Computed values

Within DFT-HSE06, a neutral Al vacancy in Ti3Nb2Al2C3 (R-3m) (40-atom cell, from the pure elements) (remark: doubtful: it includes the strain energy of another functional's geometry) is found to have a formation energy E_f of 3.60 eV.

Within BEEF-vdW, the (110) surface of InSn (I41/amd) (8.6 Å film) (remark: doubtful) is found to have a N(E) within ~0.2 eV of E_F of 0.511 states/eV per atom.

Within DFT-r2SCAN, tetragonal Ta8BP3 (P422) is found to have a cell volume per atom of 15.0 Å3/atom.

Within DFT (LDA), Ti4Si3Ge (P2/m) is found to have a N(E) within ~0.4 eV of E_F of 0.611 states/eV per atom.

Within DFT-r2SCAN, trigonal lanthanum platinum boride LaPt2B (P3_212) is found to have a N(E) within ~0.4 eV of E_F of 0.298 states/eV per atom.

Within DFT-r2SCAN, the (100) tetragonal scandium boride ScB4 surface (P4/mbm) (6.9 Å film) is found to have a surface energy per unit area of 2.50 J m-2.

Within PBEsol+D3(BJ), the (101) tetragonal Ca-Cu-Zn compound CaCu4Zn4 surface (I4/m) (7.6 Å film) is found to have a calculated energy gap of 0.00 eV.

the (110) tetragonal TiHfCN surface (P4/mmm) (6.6 Å film) was studied in optB88-vdW, where its calculated energy gap equals 0.00 eV.

Within EAM (force field), the (010) monoclinic Ta-W-Mo compound TaW2Mo4 surface (Cm) (7.9 Å film) is found to have a surface energy per unit area of 2.65 J m-2.

An atomically thin sheet of rhombohedral tin platinum sulfide Sn3PtS8 (R-3m) (1 layer) was studied in DFT (LDA), where its valence band maximum below the vacuum level equals 6.64 eV.

A neutral Se vacancy in NbW3S6Se2 (P-6m2) (36-atom cell) was studied in PBEsol+DMFT, where its maximum PM-phase persistent d-shell moment equals 0.213 μB and its largest equal-time local magnetic moment of any d shell equals 1.717 μB.

Within DFT-HSE06, orthorhombic Hf-Zr-Mn-Zn compound Hf5ZrMnZn5 (Imm2) is found to have a N(E) within ~0.4 eV of E_F of 0.344 states/eV per atom.

Within DFT (LDA), the (100) tetragonal Be2SnSiP4 surface (I-4) (5.2 Å film) is found to have a CBM depth below vacuum of 4.69 eV.

Within DFT-r2SCAN, the (100) monoclinic niobium nickel germanide Nb2NiGe2 surface (C2/m) (12.8 Å film) is found to have a mean nearest-neighbor separation of 2.463 Å, a slab thickness between the outermost nuclei of 12.24 Å and a minimum interatomic distance of 2.277 Å.

Within GFN1-xTB (tight binding), monoclinic Ge2Si3C3 (Pm) (remark: doubtful: it relaxed to a cell whose proportions differ from the given one's by over 8%) is found to have a N(E) within ~0.4 eV of E_F of 0.065 states/eV per atom.

Cu6AlAg (Cmmm) was studied in DFT-PBEsol (remark: doubtful: it relaxed to a cell whose proportions differ from the given one's by over 8%), where its cell volume per atom equals 12.4 Å3/atom.

Within DFT-r2SCAN, the (100) tetragonal Y-Ni-Al compound YNi2Al2 surface (I4/mmm) (7.9 Å film) is found to have a calculated energy gap of 0.00 eV.

Within mTASK, Rh substituting for Mo in scheelite-type SrMoO4 (I41/a) (25% Rh) is found to have a calculated electronic gap between occupied and empty levels of 0.383 eV.

Li on the Mg site (Li_Mg) in rhombohedral scandium gallium magnesium oxide ScGaMgO4 (R3m) (1 in 4) was studied in DFT-r2SCAN, where its cell length a equals 3.307 Å, its c-axis length equals 24.96 Å, its mean dopant–neighbour distance over the 4 closest atoms equals 1.991 Å and its ΔV/V (per-atom volumes) equals -0.224 %.

Within optB86b-vdW, the (10-11) hexagonal Mn-Sn compound MnSn surface (P6/mmm) (7.4 Å film) is found to have a calculated energy gap of 0.00 eV.

the (010) monoclinic Ca-Ag-Ga compound CaAg3Ga3 surface (P2_1/m) (4.4 Å film) was studied in DFT-HSE06, where its calculated energy gap equals 0.00 eV.

Se on the P site (Se_P) (next to 4 In) in tetragonal InGaPAs (P-4m2) (1 in 8) was studied in DFT-HSE06, where its calculated maximum bandgap in the neighbourhood of the Fermi energy equals 1.011 eV and its calculated electronic gap between occupied and empty levels equals 0.000 eV.

Within rMGGAC, the (11-20) rhombohedral lithium magnesium hydride LiMgH3 surface (R-3) (5.0 Å film) is found to have a CBM depth below vacuum of 1.80 eV.

Within rev-vdW-DF2, tetragonal Ti2MnPt2CuAl2 (P-4m2) is found to have a N(E) within ~0.4 eV of E_F of 0.524 states/eV per atom.

tetragonal tantalum tungsten boride TaWB (P4/mbm) was studied in BEEF-vdW (remark: doubtful: it includes the strain energy of another functional's geometry), where its enthalpy of formation equals -0.44 eV per atom.

Within rev-vdW-DF2, a neutral missing S atom (v_S) (site 2 of 5) in triclinic Hf2Zr2S5Te3 (P1) (24-atom cell) is found to have a N(E) within ~0.4 eV of E_F of 0.429 states/eV per atom.

rhombohedral zinc indium sulfide Zn2In2S5 (R3m) was studied in rev-vdW-DF2, where its cell length a equals 3.888 Å, its c-axis length equals 45.82 Å, its theoretical density equals 4.324 g/cm3, its mean nearest-neighbor separation equals 2.401 Å and its mean layer spacing equals 15.27 Å. Experiment gives it a = 3.85, c = 46.27 Å (IIIa, 300 K).

the (10-10) hexagonal Zr3Ti3SiAs2 surface (P-62m) (12.0 Å film) was studied in MACE-MPA-0 (machine-learned potential), where its surface energy per unit area equals 1.64 J m-2.

Within r²SCAN+SOC, Zr on the vanadium site (Zr_V) in A15 V3Pt (Pm-3n) (1 in 24) is found to have a N(E) within ~0.4 eV of E_F of 1.113 states/eV per atom.

the (010) monoclinic Ba-Pt-In-Sn compound BaPt2InSn surface (P2_1/m) (4.7 Å film) was studied in r²SCAN+SOC, where its work function φ equals 3.01 eV.

Within DFT-r2SCAN, the (010) monoclinic Au-Sn-Bi compound Au2SnBi2 surface (P2_1/m) (8.6 Å film) is found to have a work function φ of 4.18 eV.

Within r²SCAN+rVV10, the (110) tetragonal V-Cr compound V5Cr4 surface (I4/mmm) (12.3 Å film) is found to have a calculated energy gap of 0.00 eV.